Simulation summary

## Mo2WTaSe8 in Cm, neutral vacancy on the Se sublattice (site 8 of 8), 24-site supercell
r2SCAN+rVV10 results
mean outward shift of the defect site's first shell of neighbours: -0.144 Å
largest shift of a host atom: 0.189 Å

## Fe4Rh4Ni5 in P-1, neutral Ni-on-Rh antisite, 26-atom cell
r2SCAN results
mean outward shift of the defect site's first shell of neighbours: -0.030 Å
largest shift of a host atom: 0.048 Å

## Al4Ni2CoRu in P4/mmm, neutral vacancy on the Al sublattice, 32-site supercell
r2SCAN results
mean outward shift of the defect site's first shell of neighbours: -0.019 Å
largest shift of a host atom: 0.049 Å

## SrCa3Au4 in P4/mmm, neutral Ca vacancy (site 1 of 3), 32-atom cell
r2SCAN results
mean outward shift of the defect site's first shell of neighbours: 0.147 Å
largest shift of a host atom: 0.231 Å

## Ti2Co2Ni2GaAl in P-4m2, neutral Co-on-Ga antisite, 32-atom cell
r2SCAN results
mean outward shift of the defect site's first shell of neighbours: -0.011 Å
largest shift of a host atom: 0.020 Å

## Bi2LaLi2Na in C2/m, neutral vacancy on the Li sublattice, 24-site supercell
r2SCAN results
mean outward shift of the defect site's first shell of neighbours: -0.100 Å
largest shift of a host atom: 0.303 Å

## TiTa2Mo5 in I4/mmm, neutral Mo vacancy (next to 8 Mo), 32-atom cell
r2SCAN results
mean outward shift of the defect site's first shell of neighbours: -0.039 Å
largest shift of a host atom: 0.039 Å

## Al4CuTi5 in P4/mmm, neutral vacancy on the Cu sublattice, 40-site supercell
r2SCAN results
mean outward shift of the defect site's first shell of neighbours: -0.019 Å
largest shift of a host atom: 0.045 Å

## Zn3Al2Sn3N8 in Pm, neutral Al vacancy (site 2 of 2), 32-atom cell
r2SCAN results
mean outward shift of the defect site's first shell of neighbours: 0.373 Å
largest shift of a host atom: 0.644 Å

## GaScCa in P4/nmm, neutral vacancy on the Ca sublattice, 24-site supercell
r2SCAN results
mean outward shift of the defect site's first shell of neighbours: -0.003 Å
largest shift of a host atom: 0.140 Å

## RhMoNb14 in P4/mmm, neutral vacancy on the Nb sublattice (site 1 of 5), 32-site supercell
r2SCAN results
mean outward shift of the defect site's first shell of neighbours: -0.090 Å
largest shift of a host atom: 0.090 Å

## Ga2Al6N7P in P3m1, neutral Al vacancy (site 5 of 6), 48-atom cell
r2SCAN results
mean outward shift of the defect site's first shell of neighbours: -0.134 Å
largest shift of a host atom: 2.133 Å